Simulation summary

* PaCoGe (space group No. 62): Boltzmann equation in r2SCAN coherence fraction κ_C/(κ_P + κ_C) at 300 K from r2SCAN BTE calculations 4.00 %, lattice thermal conductivity anisotropy ratio κ_max/κ_min at 300 K (BTE, r2SCAN) 1.95, worst-direction phonon thermal conductivity k_ph at 300 K (Boltzmann transport, r2SCAN) 2.37 W/mK, average phonon broadening relative to mode frequency at 300 K from the BTE with the r2SCAN functional 2.00 %, average lattice thermal conductivity at 300 K from the Boltzmann transport equation with r2SCAN 3.54 W/mK
* SrCaMn2Bi2H2 (space group P3m1), (11-20) surface: r2SCAN ionisation energy 4.13 eV
* Co4Rh2O9 (space group P-3c1), temperature: 300: Boltzmann equation in the hybrid HSE06 HSE06-BTE ⟨κ_l⟩ at 300 K 61.29 W/mK, phonon thermal conductivity κ_ph at 300 K in the direction of poorest heat conduction, calculated with HSE06 60.7 W/mK, anisotropy factor κ_lat(max)/κ_lat(min) at T = 300 K from the BTE with the HSE06 hybrid functional 1.02, average fractional linewidth Γ/ω at T = 300 K from the HSE06 phonon BTE 0.33 %, relative coherence contribution to the lattice thermal conductivity at 300 K (BTE, HSE06) 0.54 %
* Ti3B2S2 (space group P-6m2): r2SCAN ρ 4.55 g/cm^3, signed distance to the hull of all other phases (positive above) 31 meV per atom, cohesive energy 5.99 eV per atom, N(E_F) 0.16 per eV per atom
* TlDySe2 (space group No. 166): a thermal average over PBEsol's bands (fitted to HSE06's) electron conductivity effective mass (HSE06) 0.823 m0
* ordered Rb0.5Na0.5VSi2O6 (space group No. 12), temperature: 300: Boltzmann equation in PET-OMat, on a structure that the potential relaxed and DFT didn't orientationally averaged κ_ph at T = 300 K from the BTE with MLIP force constants 9.98 W/mK, lattice thermal conductivity along the most conductive direction at 300 K from the Boltzmann transport equation with a machine-learned potential 14.90 W/mK, Boltzmann-transport lattice thermal conductivity κ_l along the poorest-conducting direction at 300 K from a machine-learned force field 0.93 W/mK, highest-to-lowest directional ratio of lattice thermal conductivity κ_l at 300 K obtained by solving the BTE with a machine learning potential (MLP) 16.00, MLIP-BTE average κ_lat at 300 K with no isotope scattering 10.03 W/mK, avg. phonon linewidth/frequency (300 K, BTE, ML potential) 1.14 %
* TeSe (space group No. 129), wavelength: 633, thickness: 10: r2SCAN lowest principal plasma energy 1.47 eV, intermediate-to-maximum principal plasma frequency ratio 1, photon-energy span of the optically clear window above the lowest-lying plasmon mode 0.54 eV, reflectance R at λ = 633 nm 74 %, plasmonic quality factor −ε_1/ε_2 at 633 nm 0.00, lightness index L* 80
* Na2W2O5N (space group No. 123): r2SCAN, from the optical spectrum Drude plasma energy ħω_p 4.40 eV
* MgAlSiP3 (space group No. 9): GW (G0W0 from r2SCAN) theoretical bandgap 2.33 eV
* monoclinic indium monoselenide, carriers: electrons, per-atom: 0.05: r2SCAN r2SCAN superconducting T_c for n-type doping of 0.05 electrons/atom 1.3 K, r2SCAN superconducting transition temperature from anisotropic theory with 0.05 added electrons per atom 1.5 K, r2SCAN electron-phonon coupling constant λ at a doping of 0.05 electrons per atom 0.57, ω_log (r2SCAN, electron doping of 0.05 e/atom) 6.7 meV
* Cu(CO)(BF4) (space group R3m): r2SCAN rigidity modulus 4 GPa, Young modulus 11 GPa
* CoF2 (space group Pa-3), (111) surface: r2SCAN ionisation energy 6.33 eV
* YTa2C3 (space group No. 164), spin-orbit: if heavy: the bands' velocities (r2SCAN, with PBEsol's spin-orbit correction) r2SCAN plasma energy including any spin-orbit correction 4.96 eV
* CrBO3 (chromium borate) (space group No. 167), temperature: 300: Boltzmann equation in r2SCAN (remark: without scattering by spins) average lattice thermal conductivity at 300 K from the Boltzmann transport equation with r2SCAN 48.99 W/mK, worst-direction phonon thermal conductivity k_ph at 300 K (Boltzmann transport, r2SCAN) 45.49 W/mK, lattice thermal conductivity anisotropy ratio κ_max/κ_min at 300 K (BTE, r2SCAN) 1.12
* Sr2HgS3 (space group No. 139): HSE06 theoretical bandgap 0.85 eV
* Be15FeO16 (space group No. 8): r2SCAN+U total magnetic moment per atom 0.00 μ_B/atom
* Cs3TaTe4 (space group No. 62), (210) slab: r2SCAN+rVV10 E_surf 0.25 J m⁻²
* B4O3N2 (space group P1): r2SCAN+rVV10 rigidity modulus 61 GPa, Young modulus 151 GPa
* ScZr2N3 (space group No. 129): r2SCAN ρ 6.30 g/cm^3, signed distance to the hull of all other phases (positive above) 15 meV per atom, cohesive energy 7.00 eV per atom, N(E_F) 0.26 per eV per atom
* ordered BiOI0.75Cl0.25 (space group No. 38), (013) slab: r2SCAN+rVV10 E_surf 0.45 J m⁻²
* ScTe (space group P-6m2): r2SCAN+rVV10 ΔH_f -1.30 eV per atom
* Al2CS (space group No. 164), temperature: 300: HSE06+D3 lattice thermal conductivity along the c axis at 300 K (BTE, HSE06) 5.80 W/mK
* Mg4SiN4 (space group No. 63): r2SCAN V/N 11.2 Å^3/atom
* half-Heusler MnNiAs, (111) slab: r2SCAN E_surf 1.44 J m⁻²